compound & space group & system & functional & theoretical bandgap energy [eV] & measured \\
\hline
As2Se3 & C2/m & +3% biaxial strain in the (100) plane & HSE06@PBE & 0.74 & unstrained As2Se3 (amorphous): optical gap = 1.76 eV (Tauc plot) \\
TaNbN2 & C2 & - & PBE0@PBE & 1.74 & - \\